Calculated properties

rev-vdW-DF2//r²SCAN+rVV10 predicts that Si(OMe)4 adsorbed on α-cristobalite SiO2(101) with 4.9 single silanols per nm² (coverage 0.61 per nm², intact) (remark: the same calculation in r2SCAN+rVV10 missed its lab check) has an adsorption energy (negative if bound) of -0.91 eV.

ωB97M-V//r²SCAN+rVV10 predicts that SiH2Cl2 adsorbed on Ge(100)-(2×1), with one OH and one H on each dimer, and every OH on the same side of the row (coverage 0.78 per nm², intact) (remark: not checked against measurements; at best metastable, as a reacted form is lower in r2SCAN+rVV10) has an adsorption energy (negative if bound) of -0.63 eV.

rev-vdW-DF2//r²SCAN+rVV10 gives Hf(OEt)4 adsorbed on Si0.5Ge0.5(100)-(2×1), with one H on each dimer atom (coverage 0.41 per nm², intact) (remark: not checked against measurements; one random arrangement of the alloy; counts from the monomer, though the vapour can be largely dimers; at best metastable, as a reacted form is lower in r2SCAN+rVV10) an adsorption energy (negative if bound) of -0.62 eV.

optB88-vdW//rev-vdW-DF2 predicts that Co(CO)4 adsorbed on Al/Co-terminated CoAl(110) (remark: the same calculation in rev-vdW-DF2 missed its lab check; some starts fell apart, so it may be short-lived) has an adsorption energy E_ads (negative = bound) of -3.78 eV and a formation energy relative to Co(s), CH4(g), H2O(g) and H2(g) of 4.44 eV.

HSE06-D3//r²SCAN+rVV10 gives GaEt3 adsorbed on bare Si(100), with buckled dimers (p(2×2)) (coverage 0.85 per nm², intact) (remark: the same calculation in r2SCAN+rVV10 missed its lab check; at best metastable, as a reacted form is lower in r2SCAN+rVV10) an adsorption energy (negative if bound) of -1.46 eV.

RPBE-D3//r²SCAN+rVV10 predicts that atomic H adsorbed on chlorinated rutile TiO2(110), with 2.6 terminal Cl and 2.6 bridging Cl per nm² (coverage 0.87 per nm²) (remark: not checked against measurements; a self-trapped state could be lower; the gap nearly closes, so it's sensitive to the cell and method; depends on the slab's thickness) has an adsorption energy (negative if bound) of -2.68 eV and an adsorption energy with respect to 1/2 H2(g) of -0.40 eV.

rev-vdW-DF2 gives the surface ring cyclo[CH(SiCl3)CHCHCHCH] on Si-terminated PtSi(011) (in the setting with b < a < c) (remark: this method missed its lab check) an adsorption energy E_ads (negative = bound) of -2.15 eV and a formation energy referenced to gas-phase HCl, SiH4, CH4 and H2 of 1.29 eV.

r²SCAN+rVV10 gives EtNH2 adsorbed on fluorinated monoclinic HfO2(-111), with 18.3 F per nm² (coverage 0.76 per nm², intact) (remark: not checked against measurements; the surface is metastable, as it has a lower form; a bond of the surface opens) an adsorption energy (negative if bound) of -1.72 eV.